DFT results

compound & space group & system & method & result \\
\hline
tetragonal Co$_{2}$B (dicobalt boride) & I4/mcm, No. 140 & - & rev-vdW-DF2 & shortest B-B distance 2.117 Å; shortest B-Co distance 2.119 Å; shortest Co-Co distance 2.336 Å \\
tetragonal molybdenum monoboride & - & - & rev-vdW-DF2 & shortest B-B distance 1.868 Å; shortest B-Mo distance 2.317 Å; shortest Mo-Mo distance 2.846 Å \\
Ta5B6 & Cmmm & - & rev-vdW-DF2 & shortest B-B distance 1.796 Å; shortest B-Ta distance 2.366 Å; shortest Ta-Ta distance 2.908 Å \\
hexagonal ZrB$_{2}$ (zirconium diboride) & P6/mmm, No. 191 & AlB$_{2}$-type, (10$\bar{1}$0)[$\bar{1}$2$\bar{1}$0] shear, other stress components relaxed & r²SCAN & shortest B-B distance (among the unstrained crystal's neighbours, at the highest stress) 1.69 Å; longest B-B distance (among the unstrained crystal's neighbours, at the highest stress) 2.14 Å; shortest Zr-B distance (among the unstrained crystal's neighbours, at the highest stress) 2.48 Å; longest Zr-B distance (among the unstrained crystal's neighbours, at the highest stress) 2.62 Å \\
Ti3B4 & Immm & - & rev-vdW-DF2 & shortest B-B distance 1.764 Å; shortest B-Ti distance 2.323 Å; shortest Ti-Ti distance 2.839 Å \\
AlB2-type vanadium diboride & - & - & rev-vdW-DF2 & shortest B-B distance 1.726 Å; shortest B-V distance 2.293 Å; shortest V-V distance 2.989 Å \\
Σ13 [0001] symmetric tilt grain boundary with (31$\bar{4}$0) boundary planes in TiB$_{2}$ (AlB$_{2}$ structure) & - & - & r²SCAN & shortest B-B distance 1.67 Å; shortest B-Ti distance 2.20 Å; shortest Ti-Ti distance 2.72 Å \\